DFT results

r2SCAN gives YPd2B (space group P6222) an yttrium electric field gradient (V_zz) of 3.79 ×10²¹ V/m², an Y quadrupolar asymmetry parameter η_Q of 0.47, a palladium electric field gradient (V_zz) of 5.49 ×10²¹ V/m², a Pd quadrupolar asymmetry parameter η_Q of 0.24, a Pd quadrupolar coupling constant C_Q (absolute value) of 87.6 MHz and a highest nuclear quadrupole resonance frequency of palladium of 26.0 MHz.

r2SCAN predicts that NiPt3B (space group C2/m) has an electronic density of states N(E_F) with SO coupling of 0.70 per eV per atom and a cohesive energy with SOC of 5.36 eV per atom.

r2SCAN predicts that Ti5Ir3 (space group P4/mmm) has a computed band-gap energy (incl. SOC) of 0.00 eV.

r2SCAN predicts that InNbNi (space group F-43m) has a C11 of 271 GPa, a C12 of 88.7 GPa and a C44 of 64.5 GPa.

r2SCAN predicts that IrRh5Ti2 (space group Amm2) has an unscreened Drude plasma energy of 4.90 eV, a smallest principal Drude plasma energy ħω_p of 4.73 eV, a lowest plasmon energy of 10.32 eV, a solar energy absorption of an opaque layer of 36 %, a T_lum (film thickness 10 nm) of 8 % and a hyperbolic spectral bandwidth Δ(ħω) of 0.00 eV.

r²SCAN shifted to the HSE06 gap gives EuHfS3 (space group Pnma) a refractive index n (λ → ∞) of 3.08, an electronic part of the relative permittivity (ε_el) of 9.46, a real part of the complex refractive index at 589 nm of 2.38, a birefringence Δn at long wavelengths of 0.155, a birefringence at 589 nm of 0.270 and a direct absorption edge (α = 1 μm⁻¹) of 1.33 eV.

HSE06 gives CsFeMo2O8 (space group P-3m1) a computed direct band gap of 3.90 eV.

r2SCAN gives IrRh9Ti2 (space group P4/mmm) a C11 of 420 GPa, a C12 of 197 GPa, a C13 of 190 GPa, a C33 of 418 GPa, a C44 of 187 GPa and a C66 of 186 GPa.

r2SCAN gives Au2La2Pd (space group C2/m) an electronic density of states N(E_F) with SO coupling of 0.55 per eV per atom.

r2SCAN predicts that Al3Pd2Sr (space group Cmcm) has a strontium electric field gradient (V_zz) of -4.25 ×10²¹ V/m², a Sr quadrupolar asymmetry parameter η_Q of 0.33, a Sr quadrupolar coupling constant C_Q (absolute value) of 31.4 MHz, a highest nuclear quadrupole resonance frequency of strontium of 5.18 MHz, a palladium electric field gradient (V_zz) of -6.30 ×10²¹ V/m² and a Pd quadrupolar asymmetry parameter η_Q of 0.34.

r2SCAN gives Ga3Ru4V (space group I4/mmm) a σ_abs/V for a small spherical nanoparticle in water at λ = 400–700 nm of 8.9 μm²/μm³ and a σ_abs/V for a small spherical nanoparticle in water at λ = 700–1350 nm of 4.0 μm²/μm³.

HSE06 predicts that C15H14N2O6 (space group P-1) has a computed energy gap of 3.0 eV.

r²SCAN+rVV10 predicts that SbSeSn4Te2 (space group P2/m) has an ε′(633 nm) of -20 and an imaginary relative permittivity (2nk) at 633 nm of 43.

r2SCAN gives the 99Ru Mössbauer parameters of Ca2Ge4Ir3Ru (space group P-4m2) a ruthenium isomer shift referenced to metallic ruthenium of -0.49 mm/s, a quadrupolar coupling constant at the Ru nucleus of 0.43 mm/s, a ruthenium electric field gradient (V_zz) of 5.52 ×10²¹ V/m² and a Ru quadrupolar asymmetry parameter η_Q of 0.00.

r2SCAN gives Co2TaTi (space group P4/mmm) a Ti magnetic moment of -0.17 μB, a Ta magnetic moment of 0.16 μB and a Co magnetic moment of 1.54 μB.

r2SCAN predicts that CuAsP (space group P21/c) has an electron effective mass of 0.46 mₑ.